Computed values

KTl₂Bi (space group Fm3̄m)
functional: PBE
lattice constant a: 8.153 Å
density ρ: 8.049 g/cm^3
average nearest-neighbour interatomic distance: 3.530 Å

Tl₂SiF₆ (space group Fm3̄m)
functional: PBEsol
lattice constant a: 8.410 Å
density ρ: 6.151 g/cm^3
average nearest-neighbour interatomic distance: 1.993 Å
minimum first-shell distance around F: 1.705 Å
largest F–ligand distance in the first coordination shell: 1.705 Å
expt.: a = 8.6 Å (J1_1 (K2PtCl6 type), diffraction), density 5.72 g/cm³

Ta₂NbCo₉ (space group P4/mmm), under uniaxial strain of -0.75% in the [110] direction
functional: PBE
lattice constant a: 3.625 Å
length of lattice vector c: 10.95 Å
density ρ: 11.37 g/cm^3
average nearest-neighbour interatomic distance: 2.553 Å
minimum first-shell distance around Nb: 2.553 Å
largest Nb–ligand distance in the first coordination shell: 2.574 Å

Au₇Ag₃Sn₂Bi₃ (space group P3m1), at 4.5 GPa
functional: PBE
lattice constant a: 4.574 Å
length of lattice vector c: 18.66 Å
density ρ: 12.61 g/cm^3
average nearest-neighbour interatomic distance: 2.822 Å
minimum first-shell distance around Sn: 2.781 Å
largest Sn–ligand distance in the first coordination shell: 3.251 Å

HfWO₄ (space group Cmmm), biaxially strained by -1% in the (001) plane
functional: r²SCAN
lattice constant a: 6.699 Å
lattice constant b: 6.858 Å
length of lattice vector c: 3.096 Å
density ρ: 9.955 g/cm^3
average nearest-neighbour interatomic distance: 2.021 Å
minimum first-shell distance around W: 1.986 Å

ordered In₀.₅Ga₀.₅N (space group R3m)
functional: r²SCAN
lattice constant a: 3.360 Å
length of lattice vector c: 16.59 Å
density ρ: 6.531 g/cm^3
average nearest-neighbour interatomic distance: 1.997 Å

Nb₃W₃C₂N₄ (space group Cm)
functional: r²SCAN
lattice constant a: 12.29 Å
lattice constant b: 2.937 Å
length of lattice vector c: 7.557 Å
density ρ: 12.04 g/cm^3
average nearest-neighbour interatomic distance: 2.170 Å
lattice angle β of the conventional cell: 113.0 deg

GaAl₂N₃ (space group Immm), under uniaxial strain of -0.8% in the [100] direction
functional: PBEsol
lattice constant a: 2.882 Å
lattice constant b: 4.122 Å
length of lattice vector c: 8.711 Å
density ρ: 5.317 g/cm^3
average nearest-neighbour interatomic distance: 2.025 Å
minimum first-shell distance around N: 2.010 Å

Si₂GeC (space group Cm), under uniaxial strain of -1% in the [010] direction
functional: PBEsol
lattice constant a: 12.63 Å
lattice constant b: 3.416 Å
length of lattice vector c: 6.151 Å
density ρ: 3.899 g/cm^3
average nearest-neighbour interatomic distance: 2.037 Å
minimum first-shell distance around C: 1.899 Å

SnReS₂Se₂ (space group P3m1), biaxially strained by +1.5% in the (0001) plane
functional: PBE+D3(BJ)
lattice constant a: 3.542 Å
length of lattice vector c: 11.79 Å
density ρ: 6.829 g/cm^3
average nearest-neighbour interatomic distance: 2.560 Å
minimum first-shell distance around Se: 2.562 Å
largest Se–ligand distance in the first coordination shell: 2.713 Å

BiSb₃Se₆ (space group R3m)
functional: PBE+D3(BJ)
lattice constant a: 4.054 Å
length of lattice vector c: 56.28 Å
density ρ: 6.516 g/cm^3
average nearest-neighbour interatomic distance: 2.850 Å
minimum first-shell distance around Sb: 2.804 Å
largest Sb–ligand distance in the first coordination shell: 2.982 Å

Li2Mn3GaO8 (space group R-3m), at 4 GPa
functional: r²SCAN
lattice constant a: 5.655 Å
length of lattice vector c: 14.22 Å
density ρ: 4.763 g/cm^3
average nearest-neighbour interatomic distance: 1.904 Å
minimum first-shell distance around Ga: 1.969 Å
largest Ga–ligand distance in the first coordination shell: 1.969 Å

ordered Ga₀.₅Al₀.₅Sb (space group Pm), under uniaxial strain of -0.8% in the [010] direction
functional: PBEsol
lattice constant a: 7.527 Å
lattice constant b: 4.321 Å
length of lattice vector c: 10.64 Å
density ρ: 4.900 g/cm^3
average nearest-neighbour interatomic distance: 2.651 Å
minimum first-shell distance around Ga: 2.642 Å

ordered Al₀.₅Ga₀.₅F₃ (space group R3̄), biaxially strained by +1.5% in the (0001) plane
functional: PBE
lattice constant a: 5.143 Å
length of lattice vector c: 12.87 Å
density ρ: 3.560 g/cm^3
average nearest-neighbour interatomic distance: 1.840 Å
minimum first-shell distance around Al: 1.829 Å
largest Al–ligand distance in the first coordination shell: 1.829 Å

SnGeSiN₄ (space group Pm)
functional: PBE
lattice constant a: 8.050 Å
lattice constant b: 3.151 Å
length of lattice vector c: 8.162 Å
density ρ: 4.984 g/cm^3
average nearest-neighbour interatomic distance: 1.841 Å
lattice angle β of the conventional cell: 117.6 deg

Au₂In (space group P6₃/mmc), at 10 GPa
functional: r²SCAN
lattice constant a: 4.675 Å
length of lattice vector c: 5.639 Å
density ρ: 15.83 g/cm^3
average nearest-neighbour interatomic distance: 2.739 Å
minimum first-shell distance around In: 2.699 Å
largest In–ligand distance in the first coordination shell: 3.045 Å